DFT results

ordered MgSn0.5Si0.5P2 (I-4, no. 82); r2SCAN meta-GGA; volume: 23 Å³ per atom
LiSr8Cu15O16 (C2/m, no. 12); HSE06 hybrid DFT; volume: 15 Å³ per atom
TaNb2Te6 (C2/m, no. 12); optB86b-vdW; volume: 26 Å³ per atom
ZnSnN2 (P3m1, no. 156); HSE06+D3; volume: 12 Å³ per atom
Lu2OsIr3 (P63/mmc, no. 194); r2SCAN+rVV10; volume: 17 Å³ per atom
Fe7Al3 (C2/m, no. 12); r2SCAN meta-GGA; volume: 12 Å³ per atom
MgGe(BO3)2 (R-3); r2SCAN meta-GGA; volume: 9 Å³ per atom
As2Te2S (R-3m, no. 166); r2SCAN+rVV10; volume: 26 Å³ per atom
MgTiRh (P4/nmm, no. 129); r2SCAN meta-GGA; volume: 16 Å³ per atom
Ti9C2O4 (P-3c1, no. 165); r2SCAN meta-GGA; volume: 11 Å³ per atom
AlHf4N3 (P63/mmc, no. 194); r2SCAN+rVV10; volume: 14 Å³ per atom
ordered Hg0.25Zn0.75Se (Pmn21, no. 31); r2SCAN meta-GGA; volume: 24 Å³ per atom
X2-Sc2SiO5; r2SCAN meta-GGA; volume: 12 Å³ per atom
Sr2WO5 (Pnma, no. 62); HSE06 hybrid DFT; volume: 14 Å³ per atom
Nb2IrTe6 (P-31m, no. 162); r2SCAN+rVV10; volume: 28 Å³ per atom
TaNi6Ga (P4/mmm, no. 123); DFT (PBEsol); volume: 11 Å³ per atom